Calculated properties

DFT-PBEsol predicts that NiSc [Pm3̄m] (wavelength: 555, thickness: 10) has a color coordinate b* of -3, a C* of 3, a flat-surface solar absorptance of 42 %, a light transmittance τv of a layer of thickness 10 nm under daylight illumination of 41 %, a width of the hyperbolic energy window of 0.00 eV and a reflectance difference between polarizations at 555 nm of 0 points.
DFT-r2SCAN gives Ga₂Se₄Zn [P4̄2c] a mass density of 5.10 g/cm3, a decomposition energy (negative if stable) of -22 meV atom⁻¹ and a cohesive energy Ec of 3.23 eV/atom. In experiments on Ga2Se4Zn (phase not stated), the density is 5.21 g/cm³ (defect chalcopyrite structure uncertain).